{"formula": "amorphous InGaZnO4 quenched at 270 K/ps", "case": "O atom (bonded to 3 In and 1 Zn; to 2 In, 1 Ga and 1 Zn without the defect; 2.38 Å from the defect) at an O vacancy holding two H (charge +2; as one H on metal and a hydroxyl; the missing O was bonded to 3 Zn; nearest metals Zn at 1.8 Å, Zn at 2.2 Å, Zn at 2.5 Å, Zn at 3.2 Å and In at 3.7 Å)", "xc": "r²SCAN", "remark": "such values missed their lab check; a learned potential made the glass", "nuclear quadrupole coupling constant C_Q of ¹⁷O [MHz]": 3.94, "quadrupolar asymmetry parameter ηQ": 0.35}